First-principles data

1. HfZrO<sub>4</sub> [Pmmn, #59], -0.75% biaxial strain in the (001) plane: PBE0@PBE calculated band gap 7.1 eV
2. MnFe<sub>2</sub>Pd<sub>2</sub>Ni<sub>7</sub> [P4mm, #99]: PET-OMat-S (machine-learned potential) volume 12 Å³/atom
3. PdPtNi<sub>6</sub> [P4/mmm, #123]: PET-OMat-S (machine-learned potential) shear modulus (Hill average) 84.40 GPa, Young's modulus (Hill average) 221.5 GPa, elastic constant C11 269.9 GPa, elastic constant C12 159.5 GPa, elastic constant C13 160.6 GPa, elastic constant C33 267.8 GPa
4. VTaO4 [Cmmm], at 10 GPa: PW91 density of states within about 0.2 eV of the Fermi level 0.540 states/eV per atom, spin polarisation near the Fermi level 93.47 %, largest spin moment on one atom 1.724 μB
5. TlPbI<sub>3</sub> [Pm-3m, #221]: PBE hole mass (harmonic mean over directions) 0.143 m_e, shear modulus (Hill average) 5.31 GPa, Young's modulus (Hill average) 14.27 GPa, elastic constant C11 37.24 GPa, elastic constant C12 4.30 GPa
6. Ag<sub>2</sub>Se [I4/mmm, #139], -1% biaxial strain in the (001) plane: PBE lowest optical phonon at the zone centre (negative if imaginary) 36.67 cm⁻¹
7. Be<sub>5</sub>Fe<sub>2</sub>Al<sub>4</sub> [C2/m, #12], -2.4% biaxial strain in the (001) plane: PBE density of states within about 0.4 eV of the Fermi level 0.379 states/eV per atom, mean in-plane stress, positive in tension -8.115 GPa
8. PtZrSe<sub>4</sub> [P-3m1, #164]: rev-vdW-DF2 formation energy -0.9 eV/atom